First-principles data

At the PBE0@PBE level, Hf$_4$ZrSe$_{10}$ (space group C2/m) shows a calculated energy gap of 1.85 eV. At the HISS+SOC level, a (100)-oriented surface of Pb$_2$HgS$_3$ (space group C2/m) (18.0 Å thick) shows an E$_{vac}$ − E$_{VBM}$ of 5.10 eV. At the HSE06 level, a neutral vacancy on the titanium sublattice (VTi) in SrMg$_2$Ti$_2$O$_7$ (space group Imm2) (supercell size: 24 atoms) shows a calculated maximum gap around the Fermi energy of 1.251 eV, a calculated ε(lowest unoccupied) − ε(highest occupied) of 0.000 eV, a total spin moment per cell of 4 μ_B and a maximum local spin moment of 0.787 μ_B. According to HISS, a (100)-oriented surface of Sc$_2$ZrGa$_2$ (space group P4/mbm) (11.4 Å thick) (remark: doubtful: it includes the strain energy of another functional's geometry) has a surface energy γ of 1.73 J m⁻². According to HSE06, a (111)-oriented surface of Tl$_2$ReCl$_6$ (space group Fm$\bar{3}$m) (16.9 Å thick) (remark: not the ground state) has a mean distance to the closest neighbouring atom of 2.592 Å, a height difference between the highest and lowest nuclei in the film of 14.34 Å and a separation of the closest pair of atoms of 2.343 Å. According to r2SCAN, a (010)-oriented surface of FeCo$_6$Ga$_3$ (space group P2$_1$/m) (4.0 Å thick) has a surface energy γ of 1.82 J m⁻². According to PBEsol, a (010)-oriented surface of Rb$_5$Cl$_4$I (space group C2/m) (9.4 Å thick) has a surface energy γ of 0.21 J m⁻². According to PBEsol, MgZrPtAg (space group F$\bar{4}$3m) has a compression modulus of 134 GPa. According to HSE06, the (110) surface of TiAuAl (space group I4mm) (8.3 Å film) (remark: doubtful: it includes the strain energy of another functional's geometry) has a surface energy γ of 1.57 J m⁻². At the SOGGA11 level, Ag$_6$Cu (space group I4/mmm) shows a density of states N(E) averaged over approximately E$_F$ ± 0.4 eV of 0.290 states/eV per atom. At the LAK level, Ta$_5$Ti$_3$Si$_8$ (space group Cm) (remark: doubtful: it includes the strain energy of another functional's geometry) shows an alloy formation enthalpy from the Pnma parent compounds TiSi and TaSi of -21.24 meV per atom. At the PBEsol level, a (100)-oriented surface of Tl$_2$ZnF$_4$ (space group I4/mmm) (4.1 Å thick) shows an E$_{vac}$ − E$_{VBM}$ of 6.49 eV. At the r2SCAN+D3(BJ)-ATM level, In3Ga5Te4Se4 (space group Pm) shows a calculated maximum gap around the Fermi energy of 0.895 eV and a calculated ε(lowest unoccupied) − ε(highest occupied) of 0.895 eV. According to PBEsol, a (11$\bar{2}$0)-oriented surface of KScS$_2$ (space group R$\bar{3}$m) (5.7 Å thick) has a surface energy γ of 0.73 J m⁻². According to HSE06, a (100)-oriented surface of Fe$_5$Ni$_7$ (space group C2/m) (5.3 Å thick) (remark: doubtful: the cells may be in different spin or electronic states, so their differences needn't come from the stated change) has a total magnetic moment per atom of 1.78 μB per atom. According to PBEsol, ScTlSe$_2$ (space group R$\bar{3}$m) has a CBM effective mass of 0.74 m_0. According to PBEsol, the (11-20) surface of HgAs2 (space group P-3m1) (7.4 Å film) has an E$_{vac}$ − E$_{VBM}$ of 4.66 eV. According to LDA (VWN), LaRh$_3$In$_4$ (space group Im$\bar{3}$m) (remark: doubtful: it includes the strain energy of another functional's geometry) has an alloy formation enthalpy from the Pm$\bar{3}$m parent compounds RhIn and LaIn of 531.2 meV per atom. According to r2SCAN, a neutral titanium antisite on the niobium site (TiNb) (site 2 of 3) in Nb$_2$TiC$_3$ (space group C2/m) (supercell size: 36 atoms) has a mean radial shift ⟨Δr⟩ of the defect's first neighbours (negative if inward) of -0.024 Å and a maximum change in position of a host atom of 0.025 Å. At the PBEsol+DMFT level, a nickel dopant on a manganese site (NiMn) in MnRh$_2$Ga (space group Fm$\bar{3}$m) (dopant: Ni, 12.5%) shows a maximum long-time d-shell magnetic moment in the paramagnetic phase of 3.920 μ_B and a largest instantaneous d-shell moment m$_{inst}$ of 4.033 μ_B. According to HSE06, Hf$_3$ZnO (space group Cmcm) has a V/N of 16.4 A^3/atom. At the HSE06 level, Cd2Hg3STe4 (space group Cm) shows a calculated maximum gap around the Fermi energy of 0.222 eV and a calculated ε(lowest unoccupied) − ε(highest occupied) of 0.222 eV. According to r2SCAN+D3(BJ)+SOC, a (0001)-oriented surface of WPt$_3$ (space group P6$_3$/mmc) (9.2 Å thick) has a density of states N(E) averaged over approximately E$_F$ ± 0.2 eV of 0.491 states/eV per atom. At the rVV10 level, Hf substituting for Sb in Rb3SbF6 (space group R3) (1 in 4) (remark: doubtful: it includes the strain energy of another functional's geometry) shows a substitutional energy of -4.47 eV. According to PBEsol, an iodine dopant on a tellurium site (ITe) (4-fold site) in Hf$_3$PTe$_3$ (space group P2$_1$/m) (1/12 substitution) has a density of states N(E) averaged over approximately E$_F$ ± 0.4 eV of 0.392 states/eV per atom. At the r2SCAN+rVV10 level, a (100)-oriented surface of Mg$_2$Cd$_3$Se$_2$Te$_3$ (space group Imm2) (8.9 Å thick) (remark: doubtful: it includes the strain energy of another functional's geometry) shows a surface energy γ of 0.42 J m⁻². According to HSE03, a (100)-oriented surface of ScMnGe (space group P4/nmm) (9.5 Å thick) (remark: doubtful) has a work function of 3.98 eV. According to HSE06, the (100) surface of Ca4BiTe2I (space group I4/mmm) (6.3 Å film) has a calculated E$_g$ (direct) of 2.264 eV. At the LDA level, a titanium dopant on an aluminum site (TiAl) in zinc aluminum selenide (space group I4$_1$/amd) (1/8 substitution) (remark: doubtful) shows a calculated maximum gap around the Fermi energy of 0.668 eV. In the lab, undoped ZnAl2Se4 (I-4) shows a band gap of 3.5 eV (single crystal, 298 K). At the HSE06 level, Ba$_2$BiI (space group R$\bar{3}$m) shows a calculated maximum gap around the Fermi energy of 1.319 eV and a calculated ε(lowest unoccupied) − ε(highest occupied) of 1.319 eV. According to PBEsol, CdHg$_2$S$_3$ (space group Cmc2$_1$) has a Voigt–Reuss–Hill shear modulus of 15.96 GPa, an aggregate Young's modulus Y (VRH) of 43.99 GPa, a polycrystalline Poisson's ratio ν (Hill average) of 0.378, a longitudinal wave speed c$_L$ in a polycrystal of 3.494 km s⁻¹, a polycrystalline transverse sound velocity of 1.546 km s⁻¹ and a Debye temperature from elastic constants of 177.0 K. At the HSE12 level, a (100)-oriented film of FeRh$_2$Ge (approximately 8 Å thick, indexed in the unit cell of the ordered structure) shows a density of states N(E) averaged over approximately E$_F$ ± 0.2 eV of 0.272 states/eV per atom, a DOS spin polarization near E$_F$ of 15.01 % and a maximum local spin moment of 3.687 μ_B.